Calculated properties

Calculations on CoIn3 (P42/mnm) with r2SCAN yield a formation energy of -0.01 eV per atom. Calculations on Ni6AlSi (nickel aluminum silicide) (P4/mmm) with r2SCAN yield a formation energy of -0.43 eV per atom.